DFT results

| crystal | space group | system | functional | result |
|---|---|---|---|---|
| B2 Hf1 Ta2 | Immm | - | r²SCAN | ΔH_f -0.51 eV per atom |
| Cd1 Hg1 S2 | I-42d | - | r2SCAN+rVV10 | ionisation energy of a hydrogen-like donor 5.6 meV; hydrogenic donor radius 90.4 Å; effective static dielectric constant seen by a point charge 14.3 |
| C1 Ga3 N3 Si1 | Pm | - | G₀W₀@r2SCAN (with r2SCAN's spin-orbit coupling added) | calculated lowest direct energy gap at the G0W0 level including spin–orbit interaction 4.11 eV; calculated ΔE_g (direct minus fundamental, SOC-corrected G0W0) 0.00 eV |
| Ba6 In5 N1 | R-3c | - | r2SCAN+rVV10 | ΔH_f -0.64 eV per atom |
| Sc2SnP | R-3m | - | r²SCAN | elastic shear modulus 43 GPa; Young's modulus E 110 GPa |
| Ti1 V3 | Fm-3m | - | r²SCAN | ΔH_f 0.01 eV per atom |
| TaSe3 (tantalum triselenide) | P21/m | (001) slab | r2SCAN+D4 | E_surf 0.22 J/m^2 |
| Ge2 Sb2 Se5 | P-3m1 | - | HSE06+D3 | calculated bandgap 0.20 eV |